Calculated properties

In₈Au₃Ag (space group Pm3̄m); r²SCAN+rVV10 (remark: doubtful: it includes the strain energy of another functional's geometry); energy of mixing from AuIn2 and AgIn2 in the Fm-3m structure: 0.892 meV/atom